DFT results

MACE-MPA-0 (machine-learned potential) gives neutral V<sub>Mn</sub> in rhombohedral La<sub>2</sub>MnIr<sub>3</sub> [R-3m] (relative to the pure elements, supercell of 24 atoms) an E<sub>form</sub> of 1.60 eV. r²SCAN+D4 gives the (100) surface of Mg2Cd3Se2Te3 [I-4m2] (4.5 Å film) a calculated band gap E<sub>g</sub> of 2.30 eV. HSE06 hybrid DFT predicts that orthorhombic Cu<sub>2</sub>HgGeS<sub>4</sub> [Fmm2] has a calculated band gap E<sub>g</sub> of 1.24 eV. In experiments on Cu2HgGeS4 (high-temperature orthorhombic, Pmn21), the band gap is 1.6 eV. r²SCAN+rVV10 predicts that the (001) face of monoclinic NbPt<sub>6</sub>Ni<sub>2</sub> [C2/m] (11.5 Å thick) has a surface formation energy of 2.48 J/m^2. PET-OMat-S (machine-learned potential) gives a neutral Mg vacancy in MgYAgCu [F-43m] (32-atom cell, from the pure elements) an E<sub>form</sub> of 1.72 eV. BEEF-vdW predicts that the (010) face of orthorhombic TaNbMo<sub>2</sub> [Cmm2] (9.2 Å thick) has a WF of 4.75 eV. DFT (PBEsol) predicts that a (001) slab of VRh (thickness: approx. 13 Å, indexing: ordered cell, substitution: Pd for outermost Rh) has an avg. NN distance r<sub>NN</sub> of 2.517 angstrom, a thickness d from the bottommost to the topmost atom of 10.91 angstrom and a first-neighbor distance from a substitutional site to the film's host atoms of 2.594 angstrom. HSE06 hybrid DFT predicts that the (100) face of orthorhombic RbAuSe [Cmcm] (6.8 Å thick) has a calculated band gap E<sub>g</sub> of 2.60 eV.